Crystal  Space group  Case  Method  Remark  Result
aqueous conversion of [Ti(C2O4)(H2O)4]⁺ (octahedral, doublet, ligand bound by 2 carboxyl O) to [Ti(C2O4)(H2O)5]⁺ (pentagonal bipyramidal, doublet, ligand bound by 2 carboxyl O)  -  balanced by liquid water; ligand, in any protonation state: oxalate  ωB97M-V/SMD//B3LYP-D4 with no outer waters  not checked against measurements  standard ΔG at 25 °C 10.6 kJ mol⁻¹
amorphous indium gallium oxide with an atomic In:Ga ratio of 3:1  -  O atom (bonded to 4 In; 3.11 Å from the defect) at interstitial H (charge -1; as H on metal; nearest metals In at 1.8 Å, In at 2.1 Å, In at 2.3 Å, In at 2.8 Å and In at 3.5 Å)  LAK on r²SCAN geometries  such values missed their lab check; a learned potential made the glass; usually not the lowest form at this charge  NQCC C_Q for ¹⁷O 2.37 MHz
aqueous HO2⁻ etch step that breaks the W-O bond of the WO3 model cluster WO2(OH)-OWO2OH but not the etchant's O-O bond  -  1 M etchant, 3 more waters treated explicitly, bond from the metal to the incoming group forms first  r²SCAN-D4/SMD//B3LYP-D4  this method missed its lab check; the change with temperature is unreliable; the metal has fewer neighbors than in many solids, so may react far more easily than its film; the metal may hold too few waters; ωB97M-V's barriers on metals are below measured ones; forms with a further bridge, which can be much lower, were left out  log10 of the Eyring rate constant per bond (s⁻¹) at 80 °C and 1 M etchant 7.0
(101) surface of α-cristobalite SiO2 with 4.9 Q³ silanols/nm²  -  band of the O-H stretch of weakly hydrogen-bonded OH2 bonded to Y (one mode per cell) at the reacting site after the step Y-O-H* + HfCl4 → Y-O-HfCl3* + HCl (earlier: YCp3 binds at O-H and loses Cp as CpH, then H2O replaces the grafted group's Cp with OH, releasing CpH (twice)), lateral cell size 1.6 nm²  rev-vdW-DF2  such values missed their lab check in r2SCAN+rVV10; one OH had gained or lost an atom beforehand, which the equation doesn't show; the product may have lower forms  harmonic normal-mode frequency 3496 1/cm
adsorbed magnesium cluster of 4 atoms on clean GaN(10-10)  -  minimum-energy configuration found, non-reacted with the surface  GGA-PBEsol  the same calculation in r2SCAN+rVV10 missed its lab check; the intact adatom is only metastable  island binding energy per atom with respect to well-separated adatoms (> 0 if bound) 0.07 eV
pristine TiN(100) after an uptake of 16.8 O atoms nm⁻²  -  recoil ejection of O from the surface, single trajectory, O bonded to 2 Ti atoms of the slab and 3.24 Å lower than the highest atom, given 10.56 eV of kinetic energy along the outward normal, 0.71 nm² supercell, T = 0 K  r²SCAN molecular dynamics  -  increase in potential energy at t = 4.87 fs 1.36 eV; increase in potential energy at t = 10.35 fs 3.98 eV; increase in potential energy at t = 15.91 fs 6.02 eV; increase in potential energy at t = 24.33 fs 7.50 eV; increase in potential energy at t = 34.95 fs 8.27 eV; increase in potential energy at t = 47.65 fs 8.62 eV
La,W-codoped polar orthorhombic ZrO2 (Pca2₁) with 6.25% La and 3.12% W on the cation sites  -  fully relaxed at zero stress, one Zr29La2WO64 special quasirandom structure, uniform switching path that exchanges the polar and spacer layers  GGA-PBEsol  the same calculation in r2SCAN+rVV10 missed its lab check; real films switch at far lower fields  intrinsic switching field from the maximum slope of the energy path, forward 6.3 MV/cm; E_c (intrinsic, max. path slope, backward) 7.3 MV/cm
SiC  No. 186  O_i at the C-terminated core of the 90° Shockley partial of a basal-plane dislocation, 4H polytype, Burgers vector 1/3⟨1-100⟩, line along ⟨11-20⟩, glide plane (0001), core structure: glide set, with the double-period reconstruction, one defect per 12.3 Å of line  r²SCAN  -  O nearest-neighbour distance at the dislocation core (q = +1) 1.76 Å; q_Löwdin(O) at the dislocation core, defect charge q = +1 -0.72 e; distance of the lowest-energy site from the dislocation core centre, charge state +1 0.2 Å; excess Voronoi volume of its most stable site in the clean dislocation core, for charge state +1 -1.1 %
Y,W-codoped polar orthorhombic HfO2 (Pca2₁) with 12.5% Y and 6.25% W on the cation sites  -  unstressed, disorder represented by a single Hf26Y4W2O64 quasirandom cell  r²SCAN+rVV10  -  average low-frequency dielectric constant at constant strain 22.6; ε_11^S (static, a = long axis) 19.3; κ along b (static, fixed strain) 25.2; ε_33^S (static, polar axis c) 23.4
amorphous indium gallium oxide with an atomic In:Ga ratio of 1:2  -  O atom (bonded to 1 In and 2 Ga; 2.42 Å from the defect) at interstitial H (charge +1; as a hydroxyl; nearest metals Ga at 2.5 Å, In at 2.6 Å, Ga at 2.7 Å, Ga at 2.8 Å and In at 3.2 Å)  HSE06 on r²SCAN geometries  such values missed their lab check; a learned potential made the glass  NQCC C_Q for ¹⁷O 4.83 MHz
the reaction SiH3Cl* → SiH3* + Cl* on Si-terminated Mo3Si(110) precovered with 17.0 O per nm²  -  1.35 nm² cell  harmonic transition-state theory on optB88-vdW//rev-vdW-DF2  the same calculation in rev-vdW-DF2 missed its lab check on clean surfaces' barriers; the surface itself rearranges; the layer rearranges into a lower form than its reference; it may split as it lands; the layer has a lower arrangement that the search missed; the barrier may be too high, as the path starts above the reactants' lowest state; counts from the reactant's rearranged layer; the top may be too high, as its layer is in a higher form than the reactant's; the search may have missed a lower arrangement of the layer; may include a further rebuilding of the surface  log10 of the forward rate constant in s⁻¹ at 200 °C -19.5; log10 of the forward rate constant in s⁻¹ at 300 °C -14.2; log10 of the forward rate constant in s⁻¹ at 400 °C -10.4
wurtzite GaN co-doped with Be (8.33% of cation sites) and Hf (8.33% of cation sites)  -  stress-free, single Ga40Be4Hf4N48 special quasirandom structure, collective polarization reversal through the hexagonal-BN-like intermediate  r²SCAN+rVV10  not checked against measurements  polarisation switching barrier 366.6 meV per formula unit; energy of the switched state relative to the initial state, with the dopant sites unchanged -5.4 meV per formula unit; half the switched polarization along c 130.2 μC cm⁻²
amorphous indium gallium zinc oxide with an atomic ratio of In:Ga:Zn = 3:1:1  -  O atom (neighbours Zn at 1.86 Å (which has 3 O), Zn at 1.93 Å (4 O), Zn at 1.94 Å (4 O); 3.38 Å from the defect) at an O vacancy with one H 3.9 Å away (charge -1; as H on metal; the missing O was bonded to 2 In and 1 Zn; the metals nearest to the vacant site are Ga at 1.1 Å, Zn at 1.8 Å, Zn at 2.0 Å, In at 3.3 Å and Zn at 3.4 Å)  LAK on r²SCAN geometries  such values missed their lab check; a learned potential made the glass; it may ionize in a larger cell; metals trap two of the electrons, and in HSE06 such forms are almost never as stable as charge +1  NQCC C_Q for ¹⁷O 3.67 MHz; asymmetry parameter η of the electric field gradient tensor 0.34
amorphous In-Ga oxide (In:Ga = 1:5)  -  O atom (bonded to 3 Ga at 1.84 to 1.91 Å), defect-free, quenched sample 4  HSE06 on r²SCAN geometries  such values missed their lab check; a learned potential made the glass  NQCC C_Q for ¹⁷O 6.10 MHz
alpha-Al2O3  R-3c  interstitial Ru, charge +3, spin 1/2, about C1 symmetry, nucleus: Ru with 6 O at 1.93 to 2.07 Å and 1 Al at 2.26 Å, part of the defect and with the most spin  HSE  transition-metal guests' couplings missed their lab check; the orbital term is left out, and may be large  isotropic hyperfine coupling constant a_iso for ruthenium-101 78.6 MHz; axial HFC constant b for Ru-101 (A_parallel = a + 2b) 32.7 MHz
the reaction NiCl2* + Si* → NiCl* + SiCl* on Ni-terminated δ-Ni2Si(100) (axes b < a < c) precovered with 13.4 Si per nm²  -  1.05 nm² cell  rev-vdW-DF2  the barrier may be too low, as DFT didn't follow the whole path  d_TS(Ni-Cl), breaking bond 2.56 Å; d_TS(Cl-Si), forming bond 2.26 Å; TS imaginary mode frequency with a frozen slab (absolute value) 31 1/cm; net charge on the adsorbate at the saddle point (Bader partitioning) -1.00 e; ZPE difference between transition state and initial state 0.00 eV